{"formula": "rhombohedral Sr₂NI(0001)/rock-salt LiF(100) junction", "xc": "r2SCAN+rVV10", "ideal work of separation (W_sep) [J/m^2]": 0.135, "minimum interfacial distance [Å]": 3.32, "interface dipole Δ [eV]": -0.274}
{"formula": "orthorhombic TiSi(001)/cubic MgSe₂(110) contact", "xc": "r2SCAN+rVV10 with HSE06 band edges", "remark": "this method failed a lab check: a barrier's change between two metals on one substrate", "Schottky barrier height for electrons [eV]": 1.17, "Schottky barrier height for holes [eV]": 1.50}